| Formula | Symmetry | Case | Theory | Largest spin moment on one atom [μB] |
|---|---|---|---|---|
| TiVO4 | I-4m2 | +1.5% biaxial strain in the (001) plane | HSE06 | 1.103 |
| FeCaOTe | P2_1/m | - | r2SCAN | 3.412 |